SnSi5C6 (P3m1)
functional: PET-OMat-S (machine-learned potential)
lowest zone-center optical phonon frequency (negative if imaginary): 88.96 1/cm

cubic calcium titanate
functional: PBEsol
remark: doubtful
lowest zone-center optical phonon frequency (negative if imaginary): -139.9 1/cm

tantalum disulfide, free-standing 2D crystal, strained +0.75% along both in-plane axes
functional: PET-MAD-S 1.6 (machine-learned potential)
lowest zone-center optical phonon frequency (negative if imaginary): 194.7 1/cm

Zr4S7Se (P3m1)
functional: PET-MAD-S 1.6+D3(BJ) (machine-learned potential)
lowest zone-center optical phonon frequency (negative if imaginary): 20.00 1/cm